transition-state theory on optB88-vdW//r2SCAN+rVV10 run on bare W(110), Mo(CO)6 adsorbed on a full inhibitor layer of 3-hexyne (bound by hexyne → C6H9* + ½ H2; 3.4 per nm²), less one molecule per cell,, 1.48 nm² cell, gas at 10 Pa (remark: not checked against measurements; the adsorbed molecule has taken so much charge that it has all but reacted; with estimated vibrations) finished: log10(equilibrium coverage) of the molecularly adsorbed species at 250 °C, as a fraction of sites and with reactions neglected = 0.0
transition-state theory on rev-vdW-DF2//r2SCAN+rVV10 run on non-crystalline SiO2 with 4.1 surface OH groups per square nanometer, triethylaluminium adsorbed, lateral cell area 1.45 nm², under 10 Pa of gas (remark: not checked against measurements; one patch of a glass that a learned potential made; the slab has a lower form) finished: log10(equilibrium coverage) of the molecularly adsorbed species at 250 °C, as a fraction of sites and with reactions neglected = -6.4
transition-state theory on HSE06-D3(BJ)//r2SCAN+rVV10 run on amorphous Al2O3 with 7.2 OH per nm², MoO2Cl2 adsorbed on a full inhibitor layer of 1,2-ethanedithiol (bound by ethanedithiol + OH* → C2H5S2* + H2O; 2.7 per nm²), less one molecule per cell,, 1.11 nm² cell, gas at 10 Pa (remark: not checked against measurements; one patch of a glass that a learned potential made; the slab has a lower form; with estimated vibrations) finished: log10(equilibrium coverage) of the molecularly adsorbed species at 400 °C, as a fraction of sites and with reactions neglected = -2.4
transition-state theory on optB88-vdW//r2SCAN+rVV10 run on OH- and NH-terminated β-Si3N4(0001) (6.0 OH/nm², 6.0 NH/nm²), MoO2Cl2 adsorbed on a full inhibitor layer of (dimethylamino)trimethylsilane (bound by SiMe3(NMe2) + H* → SiC3H9* + C2H7N; 2.0 per nm²), lateral cell area 1.50 nm², under 10 Pa of gas (remark: not checked against measurements; the slab has a lower form; with estimated vibrations) finished: log10(equilibrium coverage) of the molecularly adsorbed species at 400 °C, as a fraction of sites and with reactions neglected = -9.9
transition-state theory on r2SCAN+rVV10 run on bare Mo(110), MoOCl4 adsorbed on a full inhibitor layer of acetylacetone (enol) (bound by Hacac → C5H7O2* + ½ H2; 3.3 per nm²), less one molecule per cell,, 1.54 nm² cell, gas at 10 Pa (remark: not checked against measurements; with estimated vibrations) finished: log10(equilibrium coverage) of the molecularly adsorbed species at 400 °C, as a fraction of sites and with reactions neglected = 0.0
transition-state theory on r2SCAN+rVV10 run on clean Ru(0001), HfCl4 adsorbed on a full inhibitor layer of 1,2,4-triazole (bound by triazole → C2H3N3*; 3.8 per nm²), lateral cell area 1.57 nm², under 10 Pa of gas (remark: not checked against measurements; with estimated vibrations) finished: log10(equilibrium coverage) of the molecularly adsorbed species at 250 °C, as a fraction of sites and with reactions neglected = 0.0
transition-state theory on r2SCAN+rVV10 run on clean TiN(100) surface, MoCl5 adsorbed on a full inhibitor layer of acetic acid (bound by AcOH → C2H3O2* + ½ H2; 5.6 per nm²), lateral cell area 1.78 nm², under 10 Pa of gas (remark: not checked against measurements; each molecule is taken to wait as the bound ion; the adsorbed precursor is ionized, so this holds only at about one per cell; with estimated vibrations) finished: log10(equilibrium coverage) of the molecularly adsorbed species at 400 °C, as a fraction of sites and with reactions neglected = 0.0
transition-state theory on HSE06-D3(BJ)//r2SCAN+rVV10 run on amorphous HfO2 with 6.7 OH per nm², (cyclopentadienyl)tris(dimethylamido)hafnium adsorbed on a full inhibitor layer of hexafluoroacetylacetone (enol) (bound by Hhfac + OH* → C5HO2F6* + H2O; 2.5 per nm²), 1.19 nm² cell, gas at 10 Pa (remark: not checked against measurements; one patch of a glass that a learned potential made; with estimated vibrations) finished: log10(equilibrium coverage) of the molecularly adsorbed species at 250 °C, as a fraction of sites and with reactions neglected = -10.2